DFT results

Compound & Case & Theory & Calculated pre-reaction bandgap of the thin slab with surface states included [eV] & Energy of the slab's highest occupied state with respect to vacuum prior to reaction [eV] & E_LUMO − E_vac of the slab before reaction [eV] & Calculated band gap of the thin slab after the reaction step (surface states included, any gas-phase product removed) [eV] & Energy of the slab's highest occupied state with respect to vacuum after reaction and desorption of any gaseous byproduct [eV] & Position of the reacted slab's lowest empty electronic state relative to E_vac after release of any product gas [eV] \\
\hline
α-cristobalite SiO2(101) with a single-silanol surface concentration of 4.9 × 10¹⁴ cm⁻² & reaction O-SiHCl2* + OH → O-SiCl2(OH)* + H (ligand's substitution by a radical; following O-H* + SiHCl3 → O-SiHCl2* + HCl; the grafted Si is bonded to one O of the surface), 1.63 nm² surface cell & HSE06-D3(BJ)//r²SCAN+rVV10 & 7.79 & -9.00 & -1.21 & 7.70 & -9.22 & -1.51 \\